InAgS₂ in Pmn2₁ | DFT (r2SCAN) | density of states within about 0.4 eV of the Fermi energy 0.057 states/eV per atom
CuS in P63mc | DFT-PBEsol | density of states within about 0.4 eV of the Fermi energy 0.757 states/eV per atom
ordered Ba₁.₅Ca₀.₅Mg in P4/mmm | hybrid DFT (HSE06) | density of states within about 0.4 eV of the Fermi energy 0.946 states/eV per atom
Ru₂NbTi in C2/m | GAM | density of states within about 0.4 eV of the Fermi energy 1.132 states/eV per atom
BiYLa in Fmmm | hybrid DFT (HSE06) | density of states within about 0.4 eV of the Fermi energy 0.751 states/eV per atom
Hf2Zr2TiCrN6 in C2 | r2SCAN+rVV10 (remark: not the ground state) | density of states within about 0.4 eV of the Fermi energy 0.324 states/eV per atom | degree of spin polarisation around EF 8.73 % | maximum local spin moment 2.384 μ_B
LaRuCo2 in C2/m | DFT-PBEsol (remark: doubtful: it relaxed to a cell whose proportions differ from the given one's by over 8%) | density of states within about 0.4 eV of the Fermi energy 1.069 states/eV per atom | degree of spin polarisation around EF -30.20 % | maximum local spin moment 1.087 μ_B
YLa₃ in Pm3̄m | DFT (LDA) | density of states within about 0.4 eV of the Fermi energy 1.419 states/eV per atom | Hill shear modulus 20.86 GPa | Young's modulus (Voigt–Reuss–Hill average) 52.08 GPa | maximum zone-centre vibrational frequency of the computational cell 123.9 1/cm | νH 0.248 | polycrystalline longitudinal sound velocity 3.073 km s⁻¹
NiV in P2/m, in the VRh lattice | DFT (r2SCAN) | density of states within about 0.4 eV of the Fermi energy 1.324 states/eV per atom | maximum zone-centre vibrational frequency of the computational cell 231.0 1/cm
TiTa3V2N6 in R32, on the lattice of TiTa3Nb2N6 | hybrid DFT (HSE06) | density of states within about 0.4 eV of the Fermi energy 0.270 states/eV per atom
MnPt in P4/mmm, [001] axis strained uniaxially by +1.6% | MVS (remark: doubtful: the run may have ended in a false, metastable or unconverged electronic or spin state) | density of states within about 0.4 eV of the Fermi energy 0.345 states/eV per atom | maximum local spin moment 4.110 μ_B [observed: unstrained MnPt (tetragonal, P4/mmm): ordered moment 4.3 μB (for Mn, 290 K)]
Ir₂SrBaGe₆ in Amm2 | rev-vdW-DF2 | density of states within about 0.4 eV of the Fermi energy 0.391 states/eV per atom
In3GaN2SbAs in Cm | hybrid DFT (HSE06) | density of states within about 0.4 eV of the Fermi energy 0.063 states/eV per atom | mixing enthalpy with respect to Cm In₃GaN₂As₂ and Cm In₃GaN₂Sb₂ -4.097 meV/atom
ZrTiV4Mo6 in C2/m | mBEEF | density of states within about 0.4 eV of the Fermi energy 1.033 states/eV per atom
Pd₅NiHf₃Mg₃ in Cmm2, 16 GPa | DFT-PBEsol | density of states within about 0.4 eV of the Fermi energy 0.648 states/eV per atom
Nb5Si in Cmmm | WC | density of states within about 0.4 eV of the Fermi energy 0.882 states/eV per atom
In4NSb2As in Pmm2 | r2SCAN+D3(BJ)-ATM | density of states within about 0.4 eV of the Fermi energy 0.152 states/eV per atom | mixing enthalpy with respect to Pmm2 In₄NAs₃ and Pmm2 In₄NSb₃ 36.09 meV/atom
Ag₂Ti₂ScIn in I4mm | DFT-PBEsol | density of states within about 0.4 eV of the Fermi energy 1.096 states/eV per atom | degree of spin polarisation around EF 9.34 % | Hill shear modulus 35.14 GPa | Young's modulus (Voigt–Reuss–Hill average) 94.47 GPa | maximum zone-centre vibrational frequency of the computational cell 244.1 1/cm | maximum local spin moment 0.871 μ_B
TiHf₃Se₅Te₃ in P3m1, 4 GPa | rVV10 | density of states within about 0.4 eV of the Fermi energy 0.332 states/eV per atom
Ru₃Nb₂Y in P4/mmm | r2SCAN+SOC | density of states within about 0.4 eV of the Fermi energy 0.769 states/eV per atom
Ir₅PdMo₂ in Amm2 | DFT (r2SCAN) | density of states within about 0.4 eV of the Fermi energy 0.710 states/eV per atom | maximum zone-centre vibrational frequency of the computational cell 221.6 1/cm | mixing enthalpy with respect to P63/mmc MoIr₃ and P63/mmc MoPd₃ 44.30 meV/atom
Ir₄AlSc₃ in Im3̄m | TPSS | density of states within about 0.4 eV of the Fermi energy 0.218 states/eV per atom
Cd3HgSn4S4 in Cm | r2SCAN-L | density of states within about 0.4 eV of the Fermi energy 0.210 states/eV per atom
Sc2FePd in P4/mmm | DFT (r2SCAN) | density of states within about 0.4 eV of the Fermi energy 0.329 states/eV per atom | maximum zone-centre vibrational frequency of the computational cell 331.4 1/cm
hexagonal VB₂ | rMS-RPBEl | density of states within about 0.4 eV of the Fermi energy 0.381 states/eV per atom
ZrScSi₂As₂ in P4mm | hybrid DFT (HSE06) | density of states within about 0.4 eV of the Fermi energy 0.402 states/eV per atom
Fe8Co2SnGe in I4/mmm | DFT (r2SCAN) | density of states within about 0.4 eV of the Fermi energy 0.614 states/eV per atom | degree of spin polarisation around EF -46.45 % | maximum local spin moment 2.972 μ_B
Ga₂GeSb₂Te₇ in P3̄m1, in the Sc₂GeSb₂Te₇ lattice | DFT (r2SCAN) (remark: doubtful) | density of states within about 0.4 eV of the Fermi energy 0.296 states/eV per atom
Cu₃Ni in C2/m | hybrid DFT (HSE06) | density of states within about 0.4 eV of the Fermi energy 0.278 states/eV per atom | maximum local spin moment 0.913 μ_B
InAl₃NPAs₂ in Amm2 | DFT-PBEsol | density of states within about 0.4 eV of the Fermi energy 0.177 states/eV per atom
A15 SnMo₃ in Pm3̄n | DFT-PBEsol | density of states within about 0.4 eV of the Fermi energy 0.574 states/eV per atom | Hill shear modulus 110.9 GPa | Young's modulus (Voigt–Reuss–Hill average) 287.4 GPa | C11 426.3 GPa | C12 139.2 GPa | C44 93.19 GPa
ordered Ta₀.₅Nb₀.₅Mo₄ in P1̄ | r2SCAN+SOC | density of states within about 0.4 eV of the Fermi energy 0.481 states/eV per atom | mixing enthalpy with respect to I4/m TaMo₄ and I4/m NbMo₄ 0.082 meV/atom